Simulation summary

Task: estimate the r2SCAN result for Na2NiCuAs2 (P-6m2).
Answer: calculated E_g 0.00 eV

Q: What does MS2 give for WPtAl (P4/nmm)?
A: The calculated E_g is 0.00 eV.

Task: estimate the PBEsol result for Ge2AsP (Amm2) (superlattice, 3/3 stacking).
Answer: calculated E_g 0.00 eV

Q: What does PBEsol+DMFT give for HfMn2P2 (I4/mmm)?
A: The calculated E_g is 0.00 eV.

Task: estimate the PBEsol result for rhombohedral perovskite potassium metaniobate (remark: doubtful: two programs disagree under PBEsol).
Answer: calculated E_g 2.12 eV

Q: What does HSE06 give for rock-salt HgSe (Fm-3m)?
A: The calculated E_g is 0.00 eV.
As measured, HgSe (F-43m) has a band gap of 0.0 eV (zero-gap material).

Task: estimate the PBEsol result for CaMg2S3 (P-3m1).
Answer: calculated E_g 2.65 eV

Task: estimate the r2SCAN result for RbInAsH (P63mc).
Answer: calculated E_g 1.11 eV

Task: estimate the evGW0@PBEsol result for Mg2C (Fm-3m).
Answer: calculated E_g 1.22 eV

Q: What does PBEsol give for Sc2InS (P63/mmc)?
A: The calculated E_g is 0.00 eV.

Q: What does HISS give for Ba2La4FeCo (R3m) (1 + 1 superlattice)?
A: The calculated E_g is 0.00 eV.

Q: What does r2SCAN give for Nb2Fe (I4/mcm)?
A: The calculated E_g is 0.00 eV.

Task: estimate the HSE06 result for PtGeSe (P213).
Answer: calculated E_g 1.14 eV

Task: estimate the HSE06 result for Pt3Rh3Mg4In2 (Pmma) (superlattice, 2/2 stacking).
Answer: calculated E_g 0.00 eV

Q: What does AM05 give for Sr2HgSn (P4/mmm)?
A: The calculated E_g is 0.00 eV.

Task: estimate the HSE06 result for Nb2AsP (Cm).
Answer: calculated E_g 0.00 eV